Computed values

r2SCAN+U run on triclinic Cu₃V₂F₁₂·12H₂O (space group #2) finished: magnetisation μ_0M = 0.026 T
r2SCAN run on tetragonal zirconium cobalt germanide Zr₄CoGe (space group #124) finished: magnetisation μ_0M = 0.005 T, spin polarization P at the Fermi energy = -4 %
r2SCAN run on trigonal molybdenum manganese indium carbide MoMnInC (space group #164) finished: magnetisation μ_0M = 0.51 T, spin polarization P at the Fermi energy = -21 %
r2SCAN run on tetragonal scandium vanadium germanide ScVGe (space group #129) finished: magnetisation μ_0M = 0.14 T, spin polarization P at the Fermi energy = 36 %